Calculated properties

| compound | symmetry | system | method | remark | heat of formation [eV/atom] | lab value |
|---|---|---|---|---|---|---|
| Ag2CoCu3 | P-3m1 | - | DFT-HSE06 | doubtful: it includes the strain energy of another functional's geometry | 0.14 | - |
| CdHg3S2SeTe | Amm2 | - | TM | - | -0.18 | - |
| CeOs2Si2 | I4/mmm | - | SevenNet-0 (machine-learned potential) | - | -0.74 | - |
| Br2Cl4HOs | C2/m | - | DFT (LDA) | doubtful | -0.81 | - |
| Al2CuNi | Fm-3m | - | DFT-r2SCAN | - | -0.47 | - |
| Ge2V2Zr | P4/mbm | - | AM05 | doubtful: it includes the strain energy of another functional's geometry | -0.41 | - |
| C2InV5 | Immm | - | r²SCAN+D3(BJ) | - | -0.37 | - |
| Au3La2Ni3Pd | Cm | - | MACE-MPA-0 (machine-learned potential) | - | -0.52 | - |
| AgGa2Pd6 | Fmmm | - | optB88-vdW | doubtful: it includes the strain energy of another functional's geometry | -0.37 | - |
| BiNiZr | Cmcm | ultrathin sheet, 1L | r²SCAN+D3(BJ) | - | -0.33 | - |
| Ag3Ni5 | Cmmm | - | DFT (LDA) | - | 0.27 | - |
| Au8Cu2Mn | C2/m | - | DFT (LDA) | doubtful: it includes the strain energy of another functional's geometry | 0.02 | - |
| TaSn3S8 | C2/m | sheet, 1 layer | MACE-MPA-0 (machine-learned potential) | doubtful: it includes the strain energy of another functional's geometry | -0.52 | - |
| CaO2 | Pna2_1 | - | PBEsol+D3(BJ) | doubtful: it includes the strain energy of another functional's geometry | -2.27 | CaO2 (CaC2 type, I4/mmm): formation enthalpy = -157.5 kcal/mol (298 K) |
| Al4As5GaInSb | Cm | - | PBEsol+D3 | doubtful: it includes the strain energy of another functional's geometry | -0.31 | - |
| Na2ThAg2Se4 | C2/m | - | vdW-DF2 | doubtful: it includes the strain energy of another functional's geometry | -1.05 | - |
| MoO5Zr | C2/c | - | r²SCAN+D3(BJ) | - | -2.70 | - |
| Ge5S2SeTe2 | Cm | - | MACE-MPA-0 (machine-learned potential) | - | -0.16 | - |
| HfN2Zr | P-6m2 | - | LAK | doubtful: it includes the strain energy of another functional's geometry | -1.79 | - |
| Cl2IRbSn | P2_1/m | - | r²SCAN+D3(BJ)-ATM | - | -1.53 | - |
| PtSe6V2 | C2/m | ultrathin sheet, 1L | DFT-r2SCAN | doubtful: it includes the strain energy of another functional's geometry | -0.67 | - |
| BNbO4 | F-43m | - | DFT-r2SCAN | - | -2.64 | - |
| CoSiZr | Pnma | - | r²SCAN+rVV10 | - | -0.84 | - |
| AlMgRh2 | P4/mmm | - | DFT-r2SCAN | - | -0.89 | - |